BiSc3(BO3)4 [R3] by r2SCAN meta-GGA → modulus of rigidity (G) 57 GPa, modulus of elasticity in tension 151 GPa